Calculated properties

According to ωB97M-V/SMD//B3LYP-D4, the intermediate in the aqueous cleavage of the Si-Si bond of Si(SiH3)2(OH)-SiH3 (a cluster model of silicon) by HF with HCl (3 further explicit waters, etchant at 1 mol/L, its parts already together, associative path; at this point: adduct) has a Wiberg index of the scissile Si–Si bond to the leaving group of 0.83, a net atomic charge of the silicon centre from intrinsic atomic orbitals of 0.71 e, a leaving Si atom charge (IAO) of 0.18 e and a Si–F Wiberg index for the newly created bond of 0.33. According to ωB97M-V/SMD//B3LYP-D4, the first intermediate in the aqueous cleavage of the Si-Si bond of SiH(SiH3)2-SiH3 (a cluster model of silicon) by F⁻ with NH4⁺ (3 further explicit waters, etchant at 1 mol/L, its parts already together, associative path; at this point: adduct) has a Wiberg index of the scissile Si–Si bond to the leaving group of 0.97, a net atomic charge of the silicon centre from intrinsic atomic orbitals of 0.35 e, a leaving Si atom charge (IAO) of 0.34 e and a Si–F Wiberg index for the newly created bond of 0.26. At the ωB97M-V/SMD//B3LYP-D4 level, the transition state in the aqueous cleavage of the Si-Si bond of Si(SiH3)(OH)2-SiH3 (a cluster model of silicon) by H3PO4 (3 further explicit waters, etchant at 1 mol/L, direct path with no adduct; at this point: Si-O forms, Si-Si breaks and 3 H transfers) shows a Wiberg index of the scissile Si–Si bond to the leaving group of 0.10, a net atomic charge of the silicon centre from intrinsic atomic orbitals of 1.49 e, a leaving Si atom charge (IAO) of -0.28 e and a bond order (Wiberg) of the nascent Si–O bond of 0.67. At the ωB97M-V/SMD//B3LYP-D4 level, the first transition state in the aqueous cleavage of the Si-Si bond of Si(SiH3)F2-SiH3 (a cluster model of silicon) by NH3 (3 further explicit waters, etchant at 1 mol/L, associative path; at this point: Si-N forms and Si-O forms) shows a Wiberg index of the scissile Si–Si bond to the leaving group of 0.90, a net atomic charge of the silicon centre from intrinsic atomic orbitals of 1.15 e and a leaving Si atom charge (IAO) of 0.29 e. According to ωB97M-V/SMD//B3LYP-D4, the first transition state in the aqueous cleavage of the Si-Si bond of Si(BH3⁻)(SiH3)(OH)-SiH3 (a cluster model of silicon with boron) by F⁻ (3 further explicit waters, etchant at 1 mol/L, direct path with no adduct; at this point: Si-F forms and Si-Si breaks) (remark: continuum solvation is poor at so high a charge) has a Wiberg index of the scissile Si–Si bond to the leaving group of 0.26, a net atomic charge of the silicon centre from intrinsic atomic orbitals of 1.10 e, a leaving Si atom charge (IAO) of -0.21 e and a bond order (Wiberg) of the nascent Si–F bond of 0.47. According to ωB97M-V/SMD//B3LYP-D4, the second transition state in the aqueous oxidation of the Si-Si bond of Si(SiH3)F2-SiH3 (a cluster model of silicon) by H2O2 with F⁻ (3 further explicit waters, etchant at 1 mol/L, its parts already together, multistep oxidation; at this point: Si-O forms, Si-Si breaks, O-O breaks and 3 H transfers) has a Wiberg index of the scissile Si–Si bond to the leaving group of 0.65, a net atomic charge of the silicon centre from intrinsic atomic orbitals of 1.35 e and a leaving Si atom charge (IAO) of 0.24 e. According to ωB97M-V/SMD//B3LYP-D4, the first intermediate in the aqueous cleavage of the Si-Si bond of Si(GeH3)(SiH3)(OH)-SiH3 (a cluster model of SiGe) by HF2⁻ (3 further explicit waters, etchant at 1 mol/L, associative path; at this point: adduct) has a Wiberg index of the scissile Si–Si bond to the leaving group of 0.93, a net atomic charge of the silicon centre from intrinsic atomic orbitals of 0.82 e, a leaving Si atom charge (IAO) of 0.31 e and a Si–F Wiberg index for the newly created bond of 0.36. According to ωB97M-V/SMD//B3LYP-D4, the second transition state in the aqueous cleavage of the Si-Si bond of Si(SiH3)2(OH)-SiH3 (a cluster model of silicon) by water (6 further explicit waters, in pure water, associative path; at this point: Si-Si breaks and H transfer) has a Wiberg index of the scissile Si–Si bond to the leaving group of 0.42, a net atomic charge of the silicon centre from intrinsic atomic orbitals of 0.89 e and a leaving Si atom charge (IAO) of -0.08 e. At the ωB97M-V/SMD//B3LYP-D4 level, the first transition state in the aqueous oxidation of the Si-Si bond of SiH(SiH3)(OH)-SiH3 (a cluster model of silicon) by peracetic acid (3 further explicit waters, etchant at 1 mol/L, multistep oxidation; at this point: Si-O forms and 2 H transfers) shows a Wiberg index of the scissile Si–Si bond to the leaving group of 0.94, a net atomic charge of the silicon centre from intrinsic atomic orbitals of 0.70 e, a leaving Si atom charge (IAO) of 0.31 e and a bond order (Wiberg) of the nascent Si–O bond of 0.33. According to ωB97M-V/SMD//B3LYP-D4, the first transition state in the aqueous oxidation of the Si-Si bond of Si(OH)-Si across the dimer of a nine-atom cage cut from Si(100) and capped with H (a cluster model of silicon) by HO2⁻ (3 further explicit waters, etchant at 1 mol/L, multistep oxidation; at this point: Si-O forms) has a Wiberg index of the scissile Si–Si bond to the leaving group of 0.90, a net atomic charge of the silicon centre from intrinsic atomic orbitals of 0.67 e, a leaving Si atom charge (IAO) of -0.01 e and a bond order (Wiberg) of the nascent Si–O bond of 0.18. At the ωB97M-V/SMD//B3LYP-D4 level, the first transition state in the aqueous cleavage of the Si-Si bond of Si(SiH3)(OH)2-SiH3 (a cluster model of silicon) by HO2⁻ (keeping its O-O bond) (3 further explicit waters, etchant at 1 mol/L, associative path; at this point: Si-O forms) shows a Wiberg index of the scissile Si–Si bond to the leaving group of 0.92, a net atomic charge of the silicon centre from intrinsic atomic orbitals of 1.10 e, a leaving Si atom charge (IAO) of 0.31 e and a bond order (Wiberg) of the nascent Si–O bond of 0.20. According to ωB97M-V/SMD//B3LYP-D4, the first intermediate in the aqueous cleavage of the Si-Si bond of Si(GeH3)(SiH3)(OH)-SiH3 (a cluster model of SiGe) by OH⁻ (3 further explicit waters, etchant at 1 mol/L, associative path; at this point: adduct) has a Wiberg index of the scissile Si–Si bond to the leaving group of 0.92, a net atomic charge of the silicon centre from intrinsic atomic orbitals of 0.86 e and a leaving Si atom charge (IAO) of 0.29 e.